Simulation summary

formula; symmetry; system; functional; remark; result
Fe5CoPt4; Pmmm; (110) surface, 8.6 Å film; hybrid DFT (HSE06); doubtful: the run may have ended in a false, metastable or unconverged electronic or spin state; E_vac − EF 4.82 eV
CaN6; Fddd; Se substituting for N (2-fold site), 1 in 36; hybrid DFT (HSE06); -; "theoretical largest eigenvalue gap in the neighborhood of the Fermi level 1.974 eV; theoretical HOMO-LUMO energy gap ΔEHL 1.974 eV; total magnetic moment per cell 1 μ_B; largest on-site spin moment 0.325 μ_B"
Mo3Ti2S5Se5; Cm; -; BEEF-vdW; doubtful: it includes the strain energy of another functional's geometry; enthalpy of formation -0.81 eV atom⁻¹
magnesium rhodium telluride Mg5Rh6Te; Cmmm; (010) surface plane, 6.6 Å slab; DFT (r2SCAN); -; D(E) averaged from about 0.2 eV below to about 0.2 eV above EF 0.547 states/eV per atom
γ-TiAl; -; silver replacing titanium (AgTi), site fraction 1/16; DFT (r2SCAN); -; ΔE_sub 1.15 eV
NbTeBr3; P2/c; selenium replacing tellurium (SeTe), site fraction 1/8; r2SCAN+D3(BJ); -; "theoretical largest eigenvalue gap in the neighborhood of the Fermi level 0.875 eV; theoretical HOMO-LUMO energy gap ΔEHL 0.875 eV"
TaW3S4Se4; Cm; antimony replacing selenium (SbSe) (site 4 of 4), site fraction 1/8; GFN1-xTB (tight binding); -; D(E) averaged from about 0.4 eV below to about 0.4 eV above EF 0.237 states/eV per atom
Ge2PtS2Te2; C2/m; two-dimensional (2D) nanosheet, number of layers: 1; PET-OMAD-S+D3(BJ) (machine-learned potential); -; cleaving energy 0.69 J m⁻²